First-principles data

We ran r2SCAN+rVV10 with HSE06 band edges on a Mg substitutional on In (MgIn) in InSbS$_{3}$ (Pnma) (in the growth environment that most promotes this defect) (remark: further charges may be stable) and found that its E$_{form}$ at the VBM (q = +3) is -0.90 eV, its E$_{form}$ at the VBM (q = +1) is 0.40 eV and its E$_{form}$ at the VBM (q = -1) is 1.46 eV.
We ran r2SCAN+U on an Y$_{2}$MgMnO$_{6}$(110) slab (C2/m) (terminated by half a plane of Mg over O) and found that its E$_{surf}$ is 1.6 J/m^2.
We ran r2SCAN+rVV10 with HSE06 band edges on the Na vacancy (VNa) in RbNaS (P4/nmm) (in the growth environment that most promotes this defect) (remark: further charges may be stable) and found that its E$_{form}$ at the VBM (q = 0) is 1.14 eV and its E$_{form}$ at the VBM (q = -1) is 2.13 eV.
When a neutral O vacancy in BaHf(PO4)2 (C2/m) (site 4i at 0.31 0 0.9, O-rich) is calculated with DFT (r2SCAN), the unrelaxed formation energy E$_{f}$ is 5.01 eV and the change in total magnetic moment is 0.0 μ_B.
When a hafnium titanate(-111) slab (P-1) (terminated by O over O and O) is calculated with DFT (r2SCAN), the E$_{surf}$ is 1.1 J/m^2.
We ran DFT (r2SCAN) on a LiRuF$_{6}$(01-12) slab (R-3) (terminated by F over 2 F) and found that its outward relaxation of surface F atoms relative to the slab center is 0.07 angstrom.
When a Rb$_{4}$CdBr$_{6}$(10-11) slab (R-3c) (terminated by half a plane of Cd over Br, from the bulk band edges) is calculated with r2SCAN+rVV10, the conduction band minimum below the vacuum level is 3.3 eV.
We ran r2SCAN with HSE06 band edges on Mg on Li's site in LiVO2(TeO3) (P212121) and found that its (1+/0) donor level above the valence band is 2.75 eV and its (1+/0) donor level below the conduction band is 1.27 eV.
When a dilute Pt solute in Cu3AsS4 (P-43m) is calculated with DFT (r2SCAN) (remark: it replaces As; with a chemical potential of -0.7 eV for the replaced atom), the E$_{sol}$ relative to the pure solute element is -0.72 eV.
We ran r2SCAN with HSE06 band edges on an Al substitutional on Ge (AlGe) in CaGeSiO$_{5}$ (C2/c) (remark: further charges may be stable) and found that its full width at half maximum of the emission band at 300 K for electron capture at charge 0 is 0.77 eV.
We ran DFT (r2SCAN) on an YAg$_{2}$(101) slab (I4/mmm) (terminated by half a plane of Ag over Y and, on the other side, terminated by half a plane of Ag over Ag) and found that its mean surface energy γ is 1.37 J/m^2 and its average isotropic surface stress (positive = tensile) is 0.8 N/m.
When Bi$_{2}$NiO$_{6}$ (P4$_{2}$/mnm) is calculated with DFT (r2SCAN), the d$_{NN}$(Ni–O) is 2.03 angstrom and the d$_{NN}$(Bi–O) is 2.11 angstrom.
We ran DFT (r2SCAN) on a Sc$_{3}$RuRh$_{2}$Ge$_{3}$(010) slab (Amm2) (terminated by Sc over Ge) and found that its work function φ is 3.9 eV.
We ran DFT (r2SCAN) on a random solid solution of Y$_{0.25}$Gd$_{0.75}$TaO$_{4}$ (C2/c) and found that its mean absolute spin magnetic moment within Gd atomic spheres is 6.87 μ_B.
We ran RPA+ on r2SCAN's orbitals on interstitial Ag (Ag$_\text{i}$) diffusion in indium phosphide (+1 charge state) and found that its migration energy barrier for 3D percolation is 0.43 eV.
We ran DFT (r2SCAN) on the (10-10) surface of TmAuIn (P-62m) (ending in half a plane of TmAuIn over In) and found that its work function φ is 4.1 eV.
We ran DFT (r2SCAN) on a NbCoB$_{2}$(001) slab (Pnma) (terminated by B over Nb) and found that its work function φ is 4.6 eV.
When an Y$_{3}$HfN$_{4}$(110) slab (Cmmm) (terminated by half a plane of Y over 2 N) is calculated with DFT (r2SCAN), the work function φ is 3.3 eV.
We ran DFT (r2SCAN) on a Ti$_{6}$C$_{3}$N$_{2}$(10-1) slab (C2/m) (terminated by Ti over Ti$_{4}$C$_{3}$N$_{2}$) and found that its isotropic surface stress f (tensile positive) is 3.6 N/m.
We ran DFT (r2SCAN) on a Ga$_{2}$SbP(110) slab (I-42d) (terminated by Ga over SbP, from the bulk band edges) and found that its valence band maximum below the vacuum level is 5.0 eV.
We ran hybrid DFT (HSE06) on a Mg–Mg defect pair (MgTi–MgTi) in anatase (titanium dioxide) and found that its binding energy of the complex (Mg$_\text{Ti}$[2-] + Mg$_\text{Ti}$[2-] ⇌ (Mg$_\text{Ti}$-Mg$_\text{Ti}$)[4-], energy cost of separating the pair) is -0.39 eV.
We ran r2SCAN with HSE06 band edges on the Se vacancy (VSe) in Zn$_{8}$Se$_{7}$S (F-43m) (4a position (0, 0, 0), optimal growth conditions for forming this defect) (remark: further charges may be stable) and found that its E$_{form}$ at the VBM (q = +2) is -0.62 eV and its E$_{form}$ at the VBM (q = 0) is 2.16 eV.
When an As–vacancy defect pair (AsTe–VCd) in cadmium telluride is calculated with hybrid DFT (HSE06) (remark: As_Te–v_Cd(+3) can rearrange into a lower defect; As_Te–v_Cd(+2) can rearrange into a lower defect; As_Te–v_Cd can rearrange into a lower defect), the (3+/2+) triple donor level above the valence band is 0.47 eV and the (3+/2+) triple donor level below the conduction band is 1.05 eV.
When interstitial Sb (Sb$_\text{i}$) in lanthanum orthoantimonate (P2$_{1}$/c) is calculated with DD-RSH-CAM (remark: further charges may be stable), the (5+/3+) transition level above the valence band is 3.05 eV, the (5+/3+) transition level below the conduction band is 3.50 eV, the (3+/2+) triple donor level above the valence band is 4.90 eV, the (3+/2+) triple donor level below the conduction band is 1.66 eV, the (2+/1+) double donor level above the valence band is 5.04 eV and the (2+/1+) double donor level below the conduction band is 1.52 eV.